DFT results

1. Sn₂Se₃ (tin sesquiselenide) [R3̄m], atomically thin sheet, thickness 1 layer: LDA (VWN) electronic DOS in a window of about ±0.2 eV centered on the Fermi energy 0.433 states/eV per atom